First-principles data

## gas-phase dissociative ionization e⁻ + SnH(OMe)2 → SnH(OMe) + OCH3⁺ (rearranged) + 2 e⁻
B2GP-PLYP-D3(BJ)//ωB97X-D3(BJ) results
remark: not checked against measurements
thermochemical threshold energy at 0 K: 8.92 eV

## amorphous Al2O3 with 7.2 OH per nm², reaction [C8H17S]* + MoO2Cl2 → Cl* + [C8H17S]MoO2Cl at a full inhibitor layer of 1-octanethiol (bound by OctSH + OH* → C8H17S* + H2O; 4.5 per nm²), 1.11 nm² cell
r2SCAN+rVV10 results
remark: one patch of a glass that a learned potential made; the slab has a lower form
reacting Mo-S distance at the transition state: 2.49 Å
reacting Cl-Al distance at the transition state: 3.18 Å
reacting Mo-Cl distance at the transition state: 2.50 Å
reacting S-Al distance at the transition state: 2.43 Å

## CHC* on Ni(111), 0.85 nm² surface supercell
rev-vdW-DF2 results
work function (1.2 per nm²): 5.10 eV
mean Bader charge per adsorbate (1.2 per nm²): -0.67 e
work function (2.4 per nm²): 4.89 eV
mean Bader charge per adsorbate (2.4 per nm²): -0.68 e
work function (3.5 per nm²): 4.67 eV
mean Bader charge per adsorbate (3.5 per nm²): -0.68 e

## freestanding (111)-oriented film of cubic ZrO₂ (P4̄3m, 5 cation layers thick), exchange of one O for 2 F on both faces, 2 per face per 45 Å² cell
PBEsol on r2SCAN+rVV10 geometries results
remark: not checked against measurements
energy of the crystal that it was cut from relative to the bulk monoclinic (P21/c) phase: 100.1 meV per cation

## amorphous HfO2 on amorphous In2O3, Hf atom (bonded to 7 O at 2.04 to 2.36 Å; 0.7 Å into the amorphous HfO2 from the interface) in a stack
r2SCAN ΔSCF on HSE06 geometries results
remark: atoms' shifts narrowly missed their lab check; one small model of the interface; the frozen core made Hf's shifts 21% too large in test molecules
core-level Hf 4f binding-energy shift (relative to the mean line inside the amorphous HfO2): 0.05 eV

## Si2N2O (Cmc21), O on N's site next to a vacancy of Si, charge -2, spin 1/2, about C1 symmetry
DD-PBE0 on HSE06 geometries results
net spin on all the N atoms: 0.96 electrons
net spin on all the O atoms: 0.01 electrons
net spin on all the Si atoms: 0.03 electrons

## germanium–xenon neutral-atom pair in isolation, minimum-energy electronic state among those found
scalar-relativistic r2SCAN results
highest occupied orbital energy (0.3 Å apart): -2.11 eV
highest occupied orbital energy (0.35 Å apart): -2.19 eV
highest occupied orbital energy (0.4 Å apart): -1.54 eV
highest occupied orbital energy (0.45 Å apart): -2.63 eV
highest occupied orbital energy (0.5 Å apart): -3.28 eV
highest occupied orbital energy (0.6 Å apart): -3.14 eV

## ScSi (Cmcm, #63), random substitution of scandium by silicon, 6.2 defects per 100 lattice sites, i.e. 12% of the Sc sublattice, static lattice, directionally averaged
r2SCAN + Kubo-Greenwood on PBEsol geometries results
remark: not checked against measurements; many defects may have changed form on relaxing
residual resistivity: 102 μΩ cm
residual resistivity per defect concentration: 16 μΩ cm per % of sites

## Nb, interstitial B atom (Bᵢ), at the energy minimum of the migration path
PBEsol results
remark: this method missed its lab check
relaxation volume: 10.8 Å³

## Mo (Im-3m), in shear on (110) along [1-11], other stresses relaxed
PBEsol results
remark: not checked against measurements
engineering shear strain at the peak stress: 19.1 %

## Ge(100)-(2×1), with one H on each dimer atom, reaction PH3 → PH2* + H*, 1.28 nm² cell, gas at 10 Pa
transition-state theory on rev-vdW-DF2//r2SCAN+rVV10 results
remark: this method missed its lab check on sticking probabilities; the product can fall back, so it assumes a further step that takes 1 s
log10 of the net rate per site in s⁻¹, ignoring competing reactions (150 °C): -11.3
log10 of the net rate per site in s⁻¹, ignoring competing reactions (250 °C): -10.9
log10 of the net rate per site in s⁻¹, ignoring competing reactions (350 °C): -11.0
log10 of the net rate per site in s⁻¹, ignoring competing reactions (450 °C): -11.0

## gaseous MoCp2Cl2, name: dichlorobis(cyclopentadienyl)molybdenum
ωB97X-D3(BJ) results
shortest Mo-C distance (center to ligand): 2.232 Å
longest Mo-C distance (center to ligand): 2.378 Å
Mo-Cl distance (center to ligand): 2.440 Å
Cl-Mo-Cl angle: 82 degrees
smallest Cl-Mo-Cp angle: 105 degrees
largest Cl-Mo-Cp angle: 106 degrees

## In-site-doped InGaZnO₄ (R3m, Sn/(Sn + In) = 6.25 at.%, N_Sn = 7.7×10²⁰ cm⁻³), crystalline, separate Ga and Zn layers, periodic dopants (q = 0), cell fixed to the undoped r2SCAN lattice
r2SCAN results
remark: not checked against measurements
mean linear lattice strain if the cell were freed: 0.085 %
lattice strain along c if the cell were freed: 0.188 %
lattice strain perpendicular to c if the cell were freed: 0.034 %
linear lattice strain per dopant density: 1.11 Å³
calculated change in the band gap from the dopants' lattice strain alone: -0.012 eV

## gaseous InCl(NEt2), name: chloro(diethylamido)indium
ωB97M-V without VV10//ωB97X-D3(BJ) results
remark: not checked against measurements
mean static electronic polarizability: 18.0 Å³

## surface step ScI₃* + AlI₂* → AlI₃* + ScI₂* on the Al/Sc-terminated (111) face of Al₃Sc
harmonic transition-state theory on rev-vdW-DF2 results
remark: this method missed its lab check on barriers; the barrier may be too low, as DFT didn't follow the whole path; a lower minimum lies just before the saddle
log10 of the forward rate constant in s⁻¹ (200 °C, per site at unit coverages): 5.6
log10 of the forward rate constant in s⁻¹ (300 °C, per site at unit coverages): 7.0
log10 of the forward rate constant in s⁻¹ (400 °C, per site at unit coverages): 8.0

## bare Ru(0001), trichloro(propyl)silane adsorbed, 1.01 nm² cell
transition-state theory on rev-vdW-DF2//r2SCAN+rVV10 results
remark: this method missed its lab check on desorption
Arrhenius activation energy of molecular desorption (250 °C): 0.76 eV
log10 of the rate constant of molecular desorption in s⁻¹ (150 °C): 8.6
log10 of the rate constant of molecular desorption in s⁻¹ (250 °C): 10.4
log10 of the rate constant of molecular desorption in s⁻¹ (350 °C): 11.5
log10 of the rate constant of molecular desorption in s⁻¹ (450 °C): 12.4

## Al-substituted rutile TiO₂ (8-f.u. supercell, 2 Al_Ti, 1 oxygen vacancy), (001) film with in-plane lattice fixed to RuO₂, most favorable arrangement found, space group Cm, No. 8
r2SCAN+rVV10 results
remark: not checked against measurements
effective coordination number of Ti: 5.4
largest displacement of Ti from its ideal site: 0.42 Å
largest displacement of O from its ideal site: 0.28 Å

## a-MoO₃ surface (4.1 OH nm⁻²) representing the native oxide of molybdenum, reaction O-H* + Hf(NMe2)4 → O-Hf(NMe2)3* + HNMe2 (Hf(NMe2)4 = tetrakis(dimethylamido)hafnium) at a full inhibitor layer of aniline (bound by aniline + OH* → C6H6N* + H2O; 2.7 per nm²), less one molecule per cell,, 1.46 nm² surface unit cell
optB88-vdW//r2SCAN+rVV10 results
remark: not checked against measurements; from a constrained structure, not a true saddle; one patch of a glass that a learned potential made; the true top may be higher
transition-state energy (relative to the separated reactants): -1.57 eV
activation barrier (from the adsorbed state): 0.37 eV

## amorphous SiO₂ with 4.1×10¹⁴ OH/cm², reaction O-[C4H12NSi]* + MoF6 → O-MoF5* + [C4H12NSi]F at a full inhibitor layer of bis(dimethylamino)dimethylsilane (bound by SiMe2(NMe2)2 + H* → SiC4H12N* + C2H7N; 2.1 per nm²), 1.45 nm² surface unit cell
r2SCAN+rVV10 results
remark: not checked against measurements; its electronic state is in doubt; one patch of a glass that a learned potential made; the slab has a lower form
reaction energy (from the separated reactants to the separated products): 0.07 eV

## Ga-doped zinc-blende Al₀.₆₇Sc₀.₃₃N (33.3% of cations replaced), stress-free, Sc₁₆Al₁₆Ga₁₆N₄₈ SQS supercell, one configuration
HSE06 on r2SCAN+rVV10 geometries results
remark: not checked against measurements
energy relative to the wurtzite phase: 81.7 meV per formula unit

## amorphous HfO₂ with 6.7×10¹⁴ F atoms/cm², ligand transfer F* + HI → I* + HF, which hands I to a top Hf atom (originally bonded to 5 F and 1 O), surface unit cell of 1.19 nm²
HSE06-D3(BJ)//r2SCAN+rVV10 results
remark: not checked against measurements; one patch of a glass that a learned potential made; the surface is metastable, as it has a lower form
adsorption energy before reaction (negative if bound): -0.72 eV
reaction energy (from the separated reactants to the separated products): -0.02 eV

## W(110) (clean surface), C6H6 adsorbed, 1.13 nm² surface unit cell
r2SCAN+rVV10 results
molecular adsorption energy (negative if bound): -2.93 eV

## an isolated pair of neutral Mn and Cd atoms, lowest electronic state found, relative to the separate atoms
scalar-relativistic MP2 results
remark: not checked against measurements; less sure, as one determinant describes the pair poorly
interaction energy (1.2 Å apart): 63.59 eV

## monolayer CdBr₂ on monolayer InSe in parallel alignment, on sliding from AbbA BcA to AbbA CaB registry, sites labeled bottom to top, uppercase for anions and lowercase for cations, strained to the same lattice parameter
optB86b-vdW results
remark: not checked against measurements
lattice constant: 4.002 Å
change in the electrostatic potential step (vacuum above minus below): 15.2 mV
switchable 2D polarization (half the magnitude of the change in the vertical dipole per area): 0.067 pC/m

## amorphous 4:2:3 indium-gallium-zinc oxide, O atom (bonded to 3 In and 1 Ga; to 2 In and 1 Ga without the defect; 2.43 Å from the defect) at interstitial H (charge -1; as H on metal; nearest metals In at 1.9 Å, Ga at 2.0 Å, Ga at 2.1 Å, Ga at 2.8 Å and Zn at 3.4 Å)
r2SCAN results
remark: not checked against measurements; a learned potential made the glass; usually not the lowest form at this charge; without the cell's charged background, about 0.2 eV higher per unit of positive charge; with the core hole its sign may differ
initial-state O 1s binding-energy shift (relative to its element's mean in the defect-free film): -0.06 eV
initial-state O 1s binding-energy shift (relative to the same atom without the defect): -0.27 eV

## bare wurtzite ZnO(10-10), ordered monolayer of the thiol C8H18S (R-SH → RS* + H*, R = octyl, H* on a surface anion)
optB88-vdW on rev-vdW-DF2 geometries results
remark: not checked against measurements; a small difference, which magnifies errors
reaction energy per added molecule (on going from 2.98 to 3.98 per nm², negative if favourable): -2.5 eV
reaction energy per added molecule (on going from 3.98 to 4.47 per nm², negative if favourable): -2.0 eV

## H-covered Si(001)-2×1, band of the Ge-H stretch of GeH2 bonded to two Si (the higher in wavenumber of 2 such; one mode per cell) at the reacting site before the step H* + H* → H2(g) (with both atoms from the first of two neighbouring top atoms that aren't dimerised (SiH-H and GeH-H); each site atom also has an outer H), 2.4 nm² cell
PBEsol results
remark: not checked against measurements; rough, from few k-points
infrared intensity (per cell, summed over both in-plane directions): 160 km/mol

## V_O defect in the interface region of SiO₂ on GaN(11̄00), 0.7 Å into the amorphous SiO2 from interface 1, total charge +1, reaction: H in the O vacancy → the vacancy + H on a nearby anion
HISS results
remark: one path at one site in one model; not checked against measurements
forward barrier: 1.67 eV
reverse barrier: 0.55 eV
reaction energy (final less initial state): 1.12 eV

## (0001)-oriented LaF₃ surface, reaction La* + 3 F* + SiH4(g) → La vacancy + LaHF2(g) + SiH3F(g) at a top La atom (originally bonded to 9 F), surface unit cell of 1.33 nm²
rev-vdW-DF2//r2SCAN+rVV10 results
remark: r2SCAN+rVV10 missed its lab check on which materials etch
overall reaction energy per atom removed: 6.71 eV

## excess Nb atom in non-crystalline Ta₃₆Si₁₄N₅₀, seeded in the largest open-volume sites and relaxed, site-averaged
r2SCAN results
remark: a learned potential made the glass
Bader charge of Nb (at rest): 1.43 e
Bader volume of Nb (at rest): 13.9 Å³
magnetic moment of Nb (at rest): 0.0 μB
distance from Nb to its nearest atom (at rest): 2.07 Å

## P21/c HfO₂ with 6.25% of the cations replaced by La, charge-balanced by O vacancies at 1.56% site concentration, in-plane cell vectors of the polar phase's (111) plane scaled by +2% biaxial strain, own orientation of lowest energy, one special quasi-random Hf₃₀La₂O₆₃ cell
PBEsol results
remark: not checked against measurements
shortest edge of the pseudocubic cell: 4.968 Å
middle edge of the pseudocubic cell: 5.132 Å
longest edge of the pseudocubic cell: 5.323 Å

## acidic Ta–O hydrolysis (cluster: TaO(OH)₂-OTaO(OH)₂, model for: Ta₂O₅, etchant: aq. H₃O⁺), extra explicit H2O: 4, etchant: 1 mol/L, reaction type: hydrolysis
ωB97M-V/C-PCM//B3LYP-D4 results
remark: this method missed its lab check; the change with temperature is unreliable; the metal has fewer neighbors than in many solids, so may react far more easily than its film; the metal may hold too few waters; ωB97M-V's barriers on metals are below measured ones; forms with a further bridge, which can be much lower, were left out
log10 of the Eyring rate per bond in s⁻¹ (80 °C, 1 mol/L of etchant): -1.3
log10 of the Eyring rate per bond in s⁻¹ (160 °C, 1 mol/L of etchant): 1.3